Calculated properties

Within harmonic transition-state theory on RPBE//rev-vdW-DF2, the elementary step CoF₂* → CoF* + F* at the Co/Si-terminated (110) surface of CoSi₂ is found to have a log10 of the rate constant of the forward reaction in s⁻¹ at 200 °C of 9.8, a log10 of the rate constant of the forward reaction in s⁻¹ at 300 °C of 10.5, a log10 of the rate constant of the forward reaction in s⁻¹ at 400 °C of 10.9 and a log10(k_rev/s⁻¹) at 300 °C, per site at unit coverages of -0.8.

the elementary step Ru(dmpd)2* → Ru(CH₃C(CH)CHC(CH₂)CH₃)(dmpd)* + H* on NH-precovered Ru(0001) (7.5 NH/nm²) (1.59 nm² cell, dmpd: 2,4-dimethylpentadienyl) was studied in harmonic transition-state theory on RPBE//rev-vdW-DF2 (remark: the layer has a lower arrangement that the search missed; may be too fast, as any rise to the separated fragments isn't counted; the reactant is unbound in this method, so this means little), where its log10 of the rate constant of the forward reaction in s⁻¹ at 200 °C equals -5.7, its log10 of the rate constant of the forward reaction in s⁻¹ at 300 °C equals -2.5 and its log10 of the rate constant of the forward reaction in s⁻¹ at 400 °C equals -0.2.

the reaction TiCpCl3* → TiCl3* + (Cp)* on Al-terminated γ-TiAl(110) precovered with 6.6 H per nm² (1.37 nm² cell) was studied in harmonic transition-state theory on rev-vdW-DF2 (remark: this method missed its lab check on clean surfaces' barriers; the layer rearranges into a lower form than its reference; counts from the reactant's rearranged layer; the top may be too high, as its layer is in a higher form than the reactant's; DFT didn't follow the whole path; may be too fast, as any rise to the separated fragments isn't counted), where its log10 of the rate constant of the forward reaction in s⁻¹ at 200 °C equals 2.8, its log10 of the rate constant of the forward reaction in s⁻¹ at 300 °C equals 4.6 and its log10 of the rate constant of the forward reaction in s⁻¹ at 400 °C equals 5.8.

Within harmonic transition-state theory on optB88-vdW//rev-vdW-DF2, the reaction SiH3N(CH3)2* → N(CH3)2* + SiH3* on Si-terminated IrSi(011) (axes b < a < c) precovered with 19.1 Ir per nm² (1.57 nm² cell) (remark: the same calculation in rev-vdW-DF2 missed its lab check on clean surfaces' barriers; it may split as it lands; only an estimate, as no saddle converged; may be too fast, as any rise to the separated fragments isn't counted; a reactant or product has no intact minimum; further bonds break past the saddle) is found to have a log10 of the rate constant of the forward reaction in s⁻¹ at 200 °C of 9.8, a log10 of the rate constant of the forward reaction in s⁻¹ at 300 °C of 10.2 and a log10 of the rate constant of the forward reaction in s⁻¹ at 400 °C of 10.5.

Within harmonic transition-state theory on rev-vdW-DF2, the reaction CH3CH(CH3)OH* → CH3CH(CH2)OH* + H* on Mo(110) precovered with 2.9 (CH3)3CN per nm² (1.75 nm² cell) (remark: this method missed its lab check on clean surfaces' barriers; may be too fast, as any rise to the separated fragments isn't counted) is found to have a log10 of the rate constant of the forward reaction in s⁻¹ at 200 °C of 5.0, a log10 of the rate constant of the forward reaction in s⁻¹ at 300 °C of 6.2, a log10 of the rate constant of the forward reaction in s⁻¹ at 400 °C of 7.0 and a log10 of the reactive uptake coefficient at 300 °C, excluding site blocking by the layer of -7.1.

the reaction CH3OH* → CH2OH* + H* on Ir(111) precovered with 3.9 CO per nm² (1.03 nm² cell) was studied in harmonic transition-state theory on r2SCAN+rVV10//rev-vdW-DF2 (remark: the same calculation in rev-vdW-DF2 missed its lab check on clean surfaces' barriers), where its log10 of the rate constant of the forward reaction in s⁻¹ at 200 °C equals 4.9, its log10 of the rate constant of the forward reaction in s⁻¹ at 300 °C equals 6.2, its log10 of the rate constant of the forward reaction in s⁻¹ at 400 °C equals 7.2 and its log10(k_rev/s⁻¹) at 300 °C, per site at unit coverages equals 4.9.

the reaction Rh(hfac)(CO)2* → Rh(CF3C(O)CC(CF3)O)(CO)2* + H* on Rh(111) precovered with 7.6 H per nm² (1.57 nm² cell, hfac: hexafluoroacetylacetonate) was studied in harmonic transition-state theory on r2SCAN+rVV10//rev-vdW-DF2 (remark: the same calculation in rev-vdW-DF2 missed its lab check on clean surfaces' barriers; the slab's lower magnetic state isn't used; may be too fast, as any rise to the separated fragments isn't counted), where its log10 of the rate constant of the forward reaction in s⁻¹ at 200 °C equals -0.2, its log10 of the rate constant of the forward reaction in s⁻¹ at 300 °C equals 2.2, its log10 of the rate constant of the forward reaction in s⁻¹ at 400 °C equals 3.9 and its log10 of the reactive uptake coefficient at 300 °C, excluding site blocking by the layer equals 0.0.

cleavage of bromine from surface-bound SiBr₂, with SiBr and Br both staying adsorbed, on Mo₅Si₃(110) terminated by silicon was studied in harmonic transition-state theory on RPBE//rev-vdW-DF2, where its log10 of the rate constant of the forward reaction in s⁻¹ at 200 °C equals 6.0, its log10 of the rate constant of the forward reaction in s⁻¹ at 300 °C equals 7.2, its log10 of the rate constant of the forward reaction in s⁻¹ at 400 °C equals 8.0, its log10(k_rev/s⁻¹) at 300 °C, per site at unit coverages equals 3.9 and its log10 of the reactive sticking probability at 300 °C equals 0.0.

Cl loss from MoOCl₄* to give MoOCl₃* and Cl* on the Si-terminated (112) facet of tetragonal-phase MoSi₂ already carrying 5.6 I adatoms per nm² (1.24 nm² cell) was studied in harmonic transition-state theory on r2SCAN+rVV10//rev-vdW-DF2 (remark: the same calculation in rev-vdW-DF2 missed its lab check on clean surfaces' barriers; the surface itself rearranges; the layer rearranges into a higher form than its reference, and a lower one may exist; the search may have missed a lower arrangement of the layer; may be too fast, as any rise to the separated fragments isn't counted), where its log10 of the rate constant of the forward reaction in s⁻¹ at 200 °C equals 11.4, its log10 of the rate constant of the forward reaction in s⁻¹ at 300 °C equals 11.6 and its log10 of the rate constant of the forward reaction in s⁻¹ at 400 °C equals 11.8.

HCl* → Cl* + H* on Si-terminated NbSi₂(101̄2) with 3.9 SiCl/nm² precoverage (1.53 nm² cell) was studied in harmonic transition-state theory on optB88-vdW//rev-vdW-DF2 (remark: the same calculation in rev-vdW-DF2 missed its lab check on clean surfaces' barriers), where its log10 of the rate constant of the forward reaction in s⁻¹ at 200 °C equals 9.5, its log10 of the rate constant of the forward reaction in s⁻¹ at 300 °C equals 9.9, its log10 of the rate constant of the forward reaction in s⁻¹ at 400 °C equals 10.1, its log10(k_rev/s⁻¹) at 300 °C, per site at unit coverages equals 4.4 and its log10 of the reactive uptake coefficient at 300 °C, excluding site blocking by the layer equals -1.5.

the cleavage of Al(C₂H₅)₃I* into Al(C₂H₅)₃* and I* on the Al/Cu-terminated (101) surface of θ-phase CuAl₂ was studied in harmonic transition-state theory on optB88-vdW//rev-vdW-DF2 (remark: the same calculation in rev-vdW-DF2 missed its lab check on barriers; only an estimate, as no saddle converged), where its log10 of the rate constant of the forward reaction in s⁻¹ at 200 °C equals 10.9, its log10 of the rate constant of the forward reaction in s⁻¹ at 300 °C equals 11.2, its log10 of the rate constant of the forward reaction in s⁻¹ at 400 °C equals 11.5 and its log10(k_rev/s⁻¹) at 300 °C, per site at unit coverages equals 8.4.

H transfer from adsorbed CH₃C(CH₂)NH₂ to the Ni/Si-terminated NiSi(010) surface (unit cell with b < a < c) to give CH₂C(CH₂)NH₂* and H* was studied in harmonic transition-state theory on optB88-vdW//rev-vdW-DF2 (remark: the same calculation in rev-vdW-DF2 missed its lab check on barriers; a much lower path may exist), where its log10 of the rate constant of the forward reaction in s⁻¹ at 200 °C equals -1.1, its log10 of the rate constant of the forward reaction in s⁻¹ at 300 °C equals 1.5, its log10 of the rate constant of the forward reaction in s⁻¹ at 400 °C equals 3.3, its log10(k_rev/s⁻¹) at 300 °C, per site at unit coverages equals 2.2 and its log10 of the reactive sticking probability at 300 °C equals 0.0.

Within harmonic transition-state theory on rev-vdW-DF2, the dissociation of adsorbed Al(N(CH₃)₂)F into adsorbed AlF and N(CH₃)₂ on Al-terminated NiAl(100) (remark: this method missed its lab check on barriers) is found to have a log10 of the rate constant of the forward reaction in s⁻¹ at 200 °C of 4.9, a log10 of the rate constant of the forward reaction in s⁻¹ at 300 °C of 6.4, a log10 of the rate constant of the forward reaction in s⁻¹ at 400 °C of 7.4 and a log10(k_rev/s⁻¹) at 300 °C, per site at unit coverages of 4.9.

Within harmonic transition-state theory on RPBE//rev-vdW-DF2, the reaction Al(hfac)* → Al* + hfac* on Al/Cu-terminated η2-CuAl(001) (axes b < c < a) (hfac: hexafluoroacetylacetonate) (remark: the barrier may be too low, as DFT didn't follow the whole path) is found to have a log10 of the rate constant of the forward reaction in s⁻¹ at 200 °C of -1.7, a log10 of the rate constant of the forward reaction in s⁻¹ at 300 °C of 0.9, a log10 of the rate constant of the forward reaction in s⁻¹ at 400 °C of 2.7 and a log10(k_rev/s⁻¹) at 300 °C, per site at unit coverages of 2.2.

the Ru(C₆H₆)* → Ru* + C₆H₆* step on aluminum/ruthenium-terminated RuAl(110) was studied in harmonic transition-state theory on r2SCAN+rVV10//rev-vdW-DF2 (remark: the same calculation in rev-vdW-DF2 missed its lab check on barriers; the slab's lower magnetic state isn't used), where its log10 of the rate constant of the forward reaction in s⁻¹ at 200 °C equals 1.7, its log10 of the rate constant of the forward reaction in s⁻¹ at 300 °C equals 3.4, its log10 of the rate constant of the forward reaction in s⁻¹ at 400 °C equals 4.7 and its log10(k_rev/s⁻¹) at 300 °C, per site at unit coverages equals 8.1.

the surface step NH₃* + Cl* → NH₂* + HCl* on the Al-terminated (110) surface of D0_23 ZrAl₃ was studied in harmonic transition-state theory on optB88-vdW//rev-vdW-DF2 (remark: the same calculation in rev-vdW-DF2 missed its lab check on barriers), where its log10 of the forward reaction rate per site in s⁻¹ at unit coverages and 200 °C equals -2.8, its log10 of the forward reaction rate per site in s⁻¹ at unit coverages and 300 °C equals -0.2, its log10 of the forward reaction rate per site in s⁻¹ at unit coverages and 400 °C equals 1.7 and its log10(k_rev/s⁻¹) at 300 °C, per site at unit coverages equals 6.9.